First-principles data

We ran r²SCAN on NaGeB3 (space group Cmcm, No. 63) and found that its electronic permittivity by r2SCAN is 8.62.

When Cd2SiS4 (space group Pnma, No. 62) is calculated with r2SCAN+rVV10, the density is 4.15 g/cm³, the energy above competing phases is 16 meV/atom and the cohesive energy is 3.59 eV/atom.

We ran band alignment (HSE06, as a correction to r2SCAN) on the Ho2MgGeO6(11-2) surface (space group P21/c, No. 14) (against: GaAs) (remark: 4f levels left out) and found that its barrier for electrons from GaAs by HSE06 is 2.53 eV, its barrier for holes from GaAs by HSE06 is 2.82 eV and its limiting barrier from GaAs by HSE06 at the most stable face is 2.53 eV.

We ran r²SCAN on Li2CaTiO4 (space group P3121, No. 152) and found that its energy of formation is -2.91 eV/atom.

When RaSnO3 (space group P63/mmc, No. 194) is calculated with r²SCAN, the density is 8.66 g/cm³, the energy above competing phases is -25 meV/atom and the cohesive energy is 5.01 eV/atom.

When copper(II) aluminate spinel is calculated with r²SCAN, the density is 4.57 g/cm³, the energy above competing phases is 73 meV/atom and the cohesive energy is 5.72 eV/atom. Experiment gives it a density of 4.6 g/cm³ (spinel, X-ray density).

When Y4HfN5 (space group I4/m, No. 87) is calculated with r²SCAN, the energy of formation is -1.97 eV/atom.

When Fe4As5Te3 (space group P1) is calculated with r²SCAN, the largest atomic moment is 1.09 μB, the magnetisation is 0.00 T and the lead of parallel spins over the best other order is -150 meV per magnetic atom.

When gallium(III) arsenate (space group C2221, No. 20) is calculated with r2SCAN+rVV10, the shear modulus is 21 GPa and the Young's modulus is 47 GPa.

When the (111) surface of Ti2CuAuSi2 (space group P-4m2) is calculated with r²SCAN, the surface energy is 1.36 J/m2.

When CaCu2SiS4 (space group I-42m, No. 121) is calculated with r²SCAN, the density is 3.43 g/cm³, the energy above competing phases is 42 meV/atom and the cohesive energy is 4.30 eV/atom.

When Be2Sn3Se3S3Br4 (space group P2/m, No. 10) is calculated with r²SCAN, the electronic permittivity by r2SCAN is 4.37.

We ran r²SCAN on half-Heusler MgCuBi and found that its density is 7.66 g/cm³, its cohesive energy is 2.78 eV/atom and its states at Fermi level is 0.15 per eV per atom.

We ran r²SCAN on the (112) surface of CsAg7Bi8F32 (space group I4/mmm) (remark: perhaps lowered by a distortion) and found that its surface energy is 0.32 J/m2.

We ran r2SCAN+rVV10 on the GdIn6GaSe20(10-1) surface (space group P2, No. 3) and found that its surface energy is 0.22 J/m2.

When a neutral B vacancy in Be3BN3 (space group P63/mmc) (B-rich) is calculated with r²SCAN, the defect formation energy is 6.07 eV.